Crystal  Symmetry  System  Theory  Remark  Formation energy from the elements [eV/atom]  observed
NiCoRu2Si8  Cm, no. 8  -  r2SCAN  -  -0.4  -
InBAsSb  R3m, no. 160  -  PET-OMAD-S (machine-learned potential)  -  0.2  -
Sr2GaTaO6  P4/mbm  -  r2SCAN  doubtful: it includes the strain energy of another functional's geometry  -3.1  -
SnCd2S3  I4/mmm  -  PET-OMAD-S (machine-learned potential)  -  -0.5  -
PdMoGe  P4/nmm, no. 129  -  PBE  doubtful: it includes the strain energy of another functional's geometry  -0.1  -
Sn4S5Te3  Cm  -  r2SCAN  doubtful: it includes the strain energy of another functional's geometry  -0.3  -
Hf3ZrO8  P2/m, no. 10  -  vdW-DF-cx  doubtful: it includes the strain energy of another functional's geometry  -3.7  -
TiMoRu2  P4/mmm  -  r²SCAN+SOC  doubtful: it includes the strain energy of another functional's geometry  -0.3  -
Zr3TiGaAl3  Pm  -  PBE  -  -0.4  -
TaBiCa2O6  P4/mmm, no. 123  -  PBEsol  -  -2.2  -
AlGa3PAs3  Pm  -  SevenNet-l3i5 (machine-learned potential)  -  -0.4  -
RhCo5Al6  P4/mmm  -  MACE-MPA-0 (machine-learned potential)  -  -0.7  -
AlInO3  R3m, no. 160  -  MACE-MPA-0+D3(BJ) (machine-learned potential)  -  -2.1  -
Nb3TiHf2N6  P3m1, no. 156  -  AM05  doubtful: it includes the strain energy of another functional's geometry  -1.5  -
VWS2Se2  P3m1, no. 156  -  vdW-DF-cx  doubtful: it includes the strain energy of another functional's geometry  -0.8  -
Sr2TiSnO6  Fm-3m  -  PBEsol  -  -2.8  -
ReMo2WS8  P-6m2, no. 187  -  r2SCAN  doubtful: it includes the strain energy of another functional's geometry  -0.8  -
CoPtGe  F-43m, no. 216  -  PBEsol  -  -0.2  -
GeBi2Te4  I-4m2  -  PET-OMat-S (machine-learned potential)  -  -0.1  GeBi2Te4 (R-3m): formation enthalpy -114 kJ/mol
GaTlSSe  P3m1, no. 156  -  PBE+D3(BJ)  -  -0.4  -
CuZn2O3  Cm  -  MACE-MPA-0 (machine-learned potential)  -  -1.2  -
BaSrBi  Imm2  -  r2SCAN  doubtful: it includes the strain energy of another functional's geometry  -0.9  -
SnCoS3  R3c, no. 161  magnetic ordering: ferromagnetic  LDA  doubtful: it includes the strain energy of another functional's geometry  -0.5  -
Mo4Se7S  Cm, no. 8  -  PBEsol  doubtful: it includes the strain energy of another functional's geometry  -0.7  -